Task: estimate the r2SCAN+rVV10 on rescaled r2SCAN geometries result for phosphorus trapped by the tantalum vacancy in Ta2N (ditantalum nitride) (P-31m) (remark: not checked against measurements; the lowest interstitial has a host atom off its site, which may take a high barrier to reach; in the undisturbed crystal it would dissolve less, bind to vacancies more strongly and perhaps move faster).
Answer: log10 of the vacancies per host atom needed to trap half of the P (100 °C) -33.9, log10 of the vacancies per host atom needed to trap half of the P (400 °C) -19.0 and log10 of the vacancies per host atom needed to trap half of the P (800 °C) -12.1